TiVMo2C4 in P-3m1 was studied in r²SCAN, where its enthalpy of formation equals -0.46 eV/atom. KScTe2 in R-3m was studied in HSE, where its calculated smallest valence-to-conduction band separation at the same k-point equals 2.24 eV and its density equals 4.33 g/cm3. Within HSE, monoclinic AuTlI2 in C2/m, No. 12 is found to have a calculated band gap of 3.52 eV. Within r²SCAN, orthorhombic WLaC2 in Cmcm, No. 63 is found to have an enthalpy of formation of -0.21 eV/atom. Within r²SCAN, cubic Li4SiO4 (tetralithium orthosilicate) in P-43m, No. 215 is found to have an enthalpy of formation of -2.37 eV/atom. Experiment gives Li4SiO4 (P21/m) a formation enthalpy of -552.5 kcal/mol (298 K, crystalline, from the elements). Within GGA-PBE, tetragonal CuPO3 in I-4m2, No. 119 is found to have a calculated smallest valence-to-conduction band separation at the same k-point of 2.33 eV. Within r2SCAN+rVV10, tetragonal FeMgGe in P4/nmm, No. 129 is found to have an enthalpy of formation of -0.17 eV/atom. Li3N in Pm-3m was studied in HSE, where its calculated smallest valence-to-conduction band separation at the same k-point equals 2.60 eV.